DFT results

Y3Mg2RhIr2Sn (space group Amm2)
functional: r²SCAN
wavelength of the dip in R(λ): 560 nm
reflectance at the dip minimum: 50 %

monoclinic sodium aluminum arsenide Na2Al2As3 (space group P2_1/c)
functional: r²SCAN
hole effective mass along the b axis: 1.4 m0
hole mass 5° off [101]: 2.1 m0
mh* along [10−1]: 2.7 m0

tetragonal barium strontium bismuth nitride BaSr2BiN (space group P4/mmm)
functional: r2SCAN+rVV10
mean Bader effective charge QB of Ba: 1.21 e
mean Bader effective charge QB of Sr: 1.37 e
mean Bader effective charge QB of Bi: -1.96 e
mean Bader effective charge QB of N: -1.99 e

monoclinic C10H8I2N2Pd (space group C2/c)
functional: r2SCAN+rVV10
energy above hull (E_hull): 225 meV/atom
atomization energy per atom: 4.94 eV per atom
density: 2.97 g cm⁻³
DFT+SOC formation energy: -0.034 eV per atom

cubic Zr-Rh-Pd-In compound ZrRhPdIn (space group F-43m)
functional: r²SCAN
average volume per atom: 17.4 Å³/atom

cubic Mg-In-Ga-Sn compound MgInGaSn (space group F-43m)
functional: r²SCAN
unscreened Drude plasma energy: 7.07 eV
lowest bulk plasmon energy: 12.36 eV
plasmonic quality factor −ε1/ε2 at 633 nm: 2.5
solar absorptance αs (opaque): 11 %
luminous transmittance of a 10 nm thick film: 11 %
average interband dielectric loss factor ε″ over the 800–2500 nm band: 151

tetragonal La-Pt-Cu-Ga compound LaPt2CuGa (space group I-4m2)
functional: r²SCAN
enthalpy of formation: -0.85 eV per atom

monoclinic C14H15NO5S (space group Cc)
functional: r2SCAN+rVV10
energy offset between the first and second valence bands: 0.00 eV

tetragonal Sc-Co-In compound Sc2CoIn8 (space group P4/mmm)
functional: r²SCAN
number of 3d electrons per scandium atom in filled states: 2.0
Sc 3d-band center vs. EF (occupied states): -1.85 eV
number of 3d electrons per cobalt atom in filled states: 8.1
Co 3d-band center vs. EF (occupied states): -1.39 eV
number of 5s electrons per indium atom in filled states: 1.1
In 5s-band center vs. EF (occupied states): -5.91 eV

tetragonal Ta-Nb-Mo compound TaNb2Mo5 (space group I4/mmm)
functional: r²SCAN
ħω_p: 7.50 eV
root-mean-square Fermi velocity: 8.35 ×10⁵ m/s
ρ0λ product: 7.67 ×10⁻¹⁶ Ω m²
smallest principal plasma frequency: 7.00 eV
ωp,max: 7.74 eV
resistivity × MFP along the best axis: 7.31 ×10⁻¹⁶ Ω m²

Ac (space group Fm-3m)
functional: r²SCAN
wavelength of the dip in R(λ): 570 nm
reflectance at the dip minimum: 56 %

orthorhombic Ir-Pt-Zn compound IrPtZn6 (space group Pmm2)
functional: r²SCAN
average volume per atom: 13.9 Å³/atom

tetragonal Hg-Cd compound HgCd2 (space group I4/mmm)
functional: r²SCAN
ρλ along the worst axis: 11.4 ×10⁻¹⁶ Ω m²

Ca2TiPd3Sb4 (space group P-4m2)
functional: r²SCAN
closest Pd–Sb contact distance: 2.62 Å
closest Ti–Sb contact distance: 2.73 Å
closest Ca–Pd contact distance: 3.38 Å

monoclinic lithium strontium manganese chloride LiSrMnCl6 (space group C2)
functional: r2SCAN+U+rVV10
average volume per atom: 24.2 Å³/atom

monoclinic Na2Sb2C2O4F6 (space group C2/c)
functional: r²SCAN
electric field gradient Vzz at Na: -0.73 ×10²¹ V/m²
EFG asymmetry parameter η at the Na site: 0.63
Na quadrupolar coupling constant CQ (absolute value): 1.84 MHz
highest zero-field quadrupole resonance frequency of the Na nuclei: 0.978 MHz
electric field gradient Vzz at Sb: -31.0 ×10²¹ V/m²
EFG asymmetry parameter η at the Sb site: 0.14

orthorhombic lanthanum nickel germanide La2Ni2Ge3 (space group Cmcm)
functional: r²SCAN
unscreened Drude plasma energy: 2.05 eV
smallest principal Drude plasma energy ħω_p: 1.65 eV
lowest bulk plasmon energy: 14.79 eV
solar absorptance αs (opaque): 49 %
luminous transmittance of a 10 nm thick film: 25 %
bandwidth of hyperbolic dispersion: 0.00 eV

SrCuScTe2S (space group Cmcm)
functional: r²SCAN
electric field gradient Vzz at Te: 8.97 ×10²¹ V/m²
EFG asymmetry parameter η at the Te site: 0.01
electric field gradient Vzz at S: 3.91 ×10²¹ V/m²
EFG asymmetry parameter η at the S site: 0.05
S quadrupolar coupling constant CQ (absolute value): 6.55 MHz
highest zero-field quadrupole resonance frequency of the S nuclei: 3.28 MHz

monoclinic La-Pt-Au compound La5Pt5Au2 (space group C2/m)
functional: r²SCAN
closest Pt–Pt contact distance: 2.72 Å
closest Pt–Au contact distance: 2.77 Å
closest La–Pt contact distance: 2.99 Å

monoclinic La-Co-Pt compound La3CoPt (space group P2_1/c)
functional: r²SCAN
theoretical E_gap: 0.00 eV

tetragonal Mg-In compound Mg3In (space group I4/mmm)
functional: r²SCAN
ħω_p: 7.90 eV
root-mean-square Fermi velocity: 12.0 ×10⁵ m/s
ρ0λ product: 9.79 ×10⁻¹⁶ Ω m²
smallest principal plasma frequency: 7.86 eV
ωp,max: 7.98 eV
resistivity × MFP along the best axis: 9.75 ×10⁻¹⁶ Ω m²

monoclinic V-Pd-Pt compound VPd2Pt8 (space group C2/m)
functional: r²SCAN
ħω_p: 3.23 eV
root-mean-square Fermi velocity: 2.22 ×10⁵ m/s
ρ0λ product: 12.1 ×10⁻¹⁶ Ω m²
smallest principal plasma frequency: 2.98 eV
ωp,max: 3.41 eV
resistivity × MFP along the best axis: 10.7 ×10⁻¹⁶ Ω m²

orthorhombic Sr-Cu-In compound Sr2Cu2In (space group Immm)
functional: r²SCAN
R at λ = 450 nm: 56 %
R at λ = 550 nm: 60 %
R at λ = 633 nm: 69 %
R at λ = 650 nm: 70 %

Ag3SnCl7 (space group Cm)
functional: r2SCAN+rVV10 shifted to the HSE06 gap
theoretical onset–gap separation (E_onset − E_gap): 0.17 eV
direct absorption onset at α = 10 μm⁻¹: 3.40 eV
direct-transition absorption coefficient α(589 nm): 0.00 per μm
limiting efficiency of a 0.5-micrometre-thick solar cell based on the direct absorption spectrum: 10.7 %

tetragonal strontium palladium indium arsenide Sr2Pd3InAs4 (space group P-4m2)
functional: r²SCAN
In quadrupolar coupling constant CQ (absolute value): 46.1 MHz
highest zero-field quadrupole resonance frequency of the In nuclei: 7.68 MHz

Na4Sr2GeP4 (space group Cc)
functional: r2SCAN+rVV10
effective mass of electrons: 0.30 m0

rhombohedral Hf-Pt-Au compound Hf2Pt3Au3 (space group R32)
functional: r²SCAN
interband contribution to ε2 at 0.5 eV: 41
interband contribution to ε2 at 0.75 eV: 33
interband contribution to ε2 at 1 eV: 23
interband contribution to ε2 at 1.25 eV: 21
interband contribution to ε2 at 1.5 eV: 17
interband contribution to ε2 at 2 eV: 22

MgAg7Ga2Sn2 (space group Cmmm)
functional: r²SCAN
density of electronic states at εF: 0.33 per eV per atom

TaV2Se4S2 (space group P3m1)
functional: r2SCAN+rVV10
enthalpy of formation: -0.96 eV per atom

monoclinic tin vanadium fluoride Sn2VF6 (space group C2/c)
functional: HSE06
max. abs. magnetic moment per V atom (within atomic spheres): 2.29 Bohr magnetons

CoRh5Ga4 (space group P4/mmm)
functional: r²SCAN
magnetic moment per atom: 0.00 μB per atom

Ca6InSi2 (space group Immm)
functional: r²SCAN
closest Si–Si contact distance: 2.43 Å
closest Ca–Si contact distance: 3.01 Å
closest Ca–In contact distance: 3.32 Å